DFT results

With PBEsol, we obtain for W(110) with Zn on 1/4 of the lattice sites of the first layer (remark: the added element's arrangement is assumed) a vacuum work function of 4.8 eV. Calculations on the (101) surface of CuAl2 in I4/mcm (outer planes as cut: Al/Cu/Al/Al at depths of 0.0/0.3/0.7/1.9 Å, axes: 6.0 × 6.0 × 4.9 Å) with r²SCAN+rVV10//rev-vdW-DF2 (remark: not checked against measurements) yield a vacuum work function of 4.7 eV. Calculations on a (0001)-oriented hexagonal Si2 V1 surface in P6222 with optB88-vdW//rev-vdW-DF2 (remark: not checked against measurements) yield a vacuum work function of 4.4 eV. When Si2 V1 (P6222) is measured, the work function is 3.2 eV (298 K). Calculations on Co(0001) with W on 1/4 of the lattice sites of the first layer with r²SCAN+rVV10 (remark: the added element's arrangement is assumed) yield a vacuum work function of 5.2 eV. With r²SCAN+rVV10, we obtain for S(0.25 ML)/Cu(111) (remark: the added element's arrangement is assumed) a vacuum work function of 5.7 eV. Calculations on a (331)-oriented cubic Ni1 Si2 surface in Fm-3m (outer planes as cut: Si/Ni/Si/Si at depths of 0.0/0.3/0.6/1.2 Å) with rev-vdW-DF2 (remark: not checked against measurements) yield a vacuum work function of 4.9 eV. In experiments on Ni1 Si2 (Fm-3m), the work function is 5.03 eV. With RPBE//rev-vdW-DF2, we obtain for a (20-21)-oriented hexagonal Pd2 Si1 surface in P-62m (outer planes as cut: Pd/Si/Pd/Pd2Si at depths of 0.0/0.1/0.4/0.5 Å) (remark: not checked against measurements) a vacuum work function of 4.7 eV. Experiment gives Pd2 Si1 (P-62m) a work function of 5.1 eV (approximate mid-value of reported values). Calculations on a (10-10)-oriented hexagonal Si3 Ti5 surface in P63/mcm (outer planes as cut: Si2/Ti2/Ti2/Ti2Si2 at depths of 0.0/0.4/0.9/2.5 Å) with RPBE//rev-vdW-DF2 (remark: not checked against measurements) yield a vacuum work function of 4.4 eV. In the lab, Si3 Ti5 (P63/mcm) shows a work function of 3.71 eV. Calculations on a (110)-oriented orthorhombic Sc1 Si1 surface in Cmcm (outer planes as cut: Si/Sc/Sc/Si at depths of 0.0/1.0/2.1/3.1 Å, axes: 4.0 × 9.9 × 3.7 Å) with rev-vdW-DF2 (remark: not checked against measurements) yield a vacuum work function of 4.9 eV. Calculations on a (103)-oriented tetragonal Al3 Zr1 surface in I4/mmm (outer planes as cut: Al/Al/Zr/Al at depths of 0.0/0.4/0.8/1.2 Å, axes: 4.0 × 4.0 × 17.3 Å) with r²SCAN+rVV10//rev-vdW-DF2 (remark: not checked against measurements) yield a vacuum work function of 3.8 eV. In the lab, Al3 Zr1 (phase not stated) shows a work function of 3.31 eV (1400 K, approximate). With r²SCAN+rVV10 on rescaled PBEsol geometries, we obtain for a (01-19)-oriented hexagonal Ru surface in P63/mmc (non-reconstructed, misoriented from the (0001) plane) (remark: not checked against measurements) a vacuum work function of 4.8 eV. In experiments on Ru (hcp, P63/mmc), the work function is 4.52 eV (photoelectric). With RPBE on rescaled PBEsol geometries, we obtain for a (775)-oriented cubic Pt surface in Fm-3m (non-reconstructed, misoriented from the (111) plane) (remark: not checked against measurements) a vacuum work function of 5.4 eV. Experiment gives Pt (Fm-3m) a work function of 5.4 eV (approximate). Calculations on the (320) surface of MoSi2 (C11b structure, unreconstructed, vicinal to (110)) with PBEsol (remark: not checked against measurements) yield a vacuum work function of 4.5 eV. With r²SCAN+rVV10, we obtain for Mo(110) with Ru on 1/4 of the lattice sites of the first layer (remark: the added element's arrangement is assumed) a vacuum work function of 4.7 eV. With optB88-vdW//rev-vdW-DF2, we obtain for a (02-21)-oriented trigonal Al3 Ni2 surface in P-3m1 (outer planes as cut: Ni/Ni/Al/Al2 at depths of 0.0/0.1/0.8/0.9 Å, axes: 4.0 × 4.0 × 4.9 Å) (remark: not checked against measurements) a vacuum work function of 4.6 eV. Calculations on Ti(0001) under 3% of biaxial tension with r²SCAN+rVV10 yield a vacuum work function of 4.0 eV.